| crystal | symmetry | case | method | remark | result |
|---|---|---|---|---|---|
| RuAl (ruthenium monoaluminide) | Pm-3m, #221 | Ru_i | RPBE | not checked against measurements; uses lower magnetic states in which it wasn't relaxed | effective defect formation energy in the stoichiometric compound at 300 °C 5.00 eV |
| a-In-Ga-O (cation ratio In:Ga = 1:5) | - | H atom (neighbours Ga at 1.66 Å (which has 3 O), Ga at 1.71 Å (4 O); nearest O at 2.46 and 2.63 Å) at an O vacancy holding one H (charge 0; as H on metal; the missing O was bonded to 3 Ga; nearest metals Ga at 1.8 Å, Ga at 1.9 Å, Ga at 2.2 Å, Ga at 3.3 Å and In at 3.9 Å) | DFT-r2SCAN | a learned potential made the glass; the structure isn't a minimum in HSE06; this form is never the stable one in HSE06 | s-like net spin within the atom's PAW radius 0.003 electrons |
| diamond cubic Si | Fd-3m | interstitial Cl, charge +1, no free-carrier scattering, 1e20 defects/cm³ | PBEsol (partly with r2SCAN force constants) + T-matrix and Boltzmann transport | the same calculation in r2SCAN missed its lab check on dopants that give free carriers; from a small supercell, whose images affect the defect strongly; rough, as an atom is too loosely held to be harmonic | average rate of phonon scattering by defects at 1 THz from bond-stiffness changes alone 0.019 ns⁻¹; average rate of phonon scattering by defects at 1.5 THz from bond-stiffness changes alone 0.13 ns⁻¹; average rate of phonon scattering by defects at 2 THz from bond-stiffness changes alone 0.85 ns⁻¹; average rate of phonon scattering by defects at 3 THz from bond-stiffness changes alone 70 ns⁻¹; average rate of phonon scattering by defects at 4 THz from bond-stiffness changes alone 83 ns⁻¹; average rate of phonon scattering by defects at 6 THz from bond-stiffness changes alone 59 ns⁻¹ |
| gaseous MoCl3Br | - | name: bromotrichloromolybdenum | ωB97M-V//ωB97X-D3(BJ) | not checked against measurements | IE_v 9.02 eV; adiabatic ionisation potential (AIP) 8.87 eV; electron affinity (vertical) 2.15 eV; adiabatic electron affinity (AEA) 2.96 eV; vertical detachment energy of the anion 3.66 eV |
| a-InGaZnO (In:Ga:Zn = 3:1:2) | - | In atom (neighbours O at 2.14, 2.15, 2.23, 2.27, 2.28 and 2.29 Å; nearest metal In at 3.16 Å; 4.65 Å from the defect) at interstitial H (charge 0; as H on metal; nearest metals In at 2.4 Å, Zn at 2.7 Å, Zn at 2.8 Å, Zn at 3.0 Å and In at 3.1 Å) | LAK on r2SCAN geometries | a learned potential made the glass; the structure isn't a minimum in HSE06; this form is never the stable one in HSE06 | s-like net spin within the atom's PAW radius 0.001 electrons; p spin population ρ_p inside the atom's PAW sphere 0.003 electrons; spin-up minus spin-down d occupation in the atom's PAW sphere 0.001 electrons |
| amorphous In-Ga-Zn oxide (In:Ga:Zn = 4:1:1) | - | O atom (neighbours Ga at 1.88 Å (which has 4 O), In at 2.22 Å (6 O), Zn at 2.28 Å (5 O), In at 2.35 Å (6 O)), defect-free, quenched sample 3, 1 eV broadening, energy scale calibrated to ZnO's measured peak | r2SCAN with half a core hole | such values missed their lab check; a learned potential made the glass | O K-edge absorption threshold (taken at a cross-section of 0.25 Mb) 531.69 eV; center of mass of the O K-edge XAS spectrum between 528 and 548 eV 538.09 eV; 1st peak energy in O K-XANES (of 3 peaks) 534.2 eV; O K-edge photoabsorption peak location (no. 2 of 3) 537.0 eV; O K-edge absorption peak energy (3rd of 3 peaks) 542.0 eV |
| gas-phase reaction SnMe3(SiMe3) → SnMe3 + SiMe3 | - | - | a collision-limit estimate on ωB97M(2)//PBE0-D3(BJ) | not checked against measurements | maximum possible log10 k∞ at 200 °C, k∞ in s⁻¹ -13.1; maximum possible log10 k∞ at 300 °C, k∞ in s⁻¹ -7.5; maximum possible log10 k∞ at 400 °C, k∞ in s⁻¹ -3.6 |
| ZnO (space group P63mc) doped with 1.2×10²¹ cm⁻³ S (2.78% of the O sublattice) | - | neutral dopants in a periodic supercell, undoped r2SCAN lattice parameters, without SOC | HSE06 on r2SCAN geometries | not checked against measurements | VBM energy of the doped crystal relative to the pristine VBM, after alignment at the host cores 0.190 eV; band-unfolding weight of the VBM state 60 %; S share of the VB edge 16 %; change in CBM energy due to doping, with the host atom cores as reference 0.090 eV; unfolded spectral weight of the conduction band minimum 97 %; percentage contribution of sulfur to the conduction band minimum (CBM) 1.4 % |
| H interstitial in 1:1:2 (In:Ga:Zn) amorphous In-Ga-Zn oxide | - | N = 162 atoms, sample 7 | DD-PBE0 + transition-state theory with r2SCAN prefactors | a learned potential made the glass; the activation energy is too high, to judge by measurements; corrected for the glass's own relaxation | activation energy E_a for diffusion of the defect with charge +1 between 100 and 400 °C 1.27 eV; log10 of the diffusion prefactor in cm²/s (charge +1, 100 to 400 °C) -1.0 |
| amorphous InGaZnO4 of low density (4.75 g/cm³) | - | In atom (with a share of the trapped electrons; neighbours O at 2.12, 2.15, 2.18 and 2.32 Å; nearest metal Ga at 2.81 Å; 1.89 Å from the defect) at an O vacancy (charge 0; the missing O was bonded to 1 In and 2 Ga; nearest metals Ga at 1.5 Å, In at 1.9 Å, Ga at 2.7 Å, Zn at 3.2 Å and Zn at 3.3 Å) | HSE06 on r2SCAN geometries | such values missed their lab check, which had only other elements; a learned potential made the glass | ¹¹⁵In NQCC (C_Q) 162 MHz; EFG asymmetry parameter η 0.09 |
| transition-state structure for N diffusing into the Pt(111) slab | - | 2.1 N/nm², most stable surface site ↔ most stable subsurface site within the top 2.15 Å | rev-vdW-DF2 | - | frequency ν of the softer of the two N vibrations perpendicular to the diffusion path, host held fixed 693 cm⁻¹; higher frequency of the two N modes orthogonal to the reaction coordinate in a rigid host 697 cm⁻¹ |
| acid dissociation [Cd(C2H3N3)(H2O)5]²⁺ ⇌ [Cd(C2H2N3)(H2O)5]⁺ + H⁺ in water | - | ligand, in any protonation state: 1,2,4-triazole | r2SCAN-D4/SMD//B3LYP-D4 with no outer waters and a literature proton hydration energy | the same calculation in ωB97M-V/SMD missed its lab check; the method's mean absolute error on like measurements is 4.0 log units | negative base-10 logarithm of the acid dissociation constant at 25 °C 6.6 |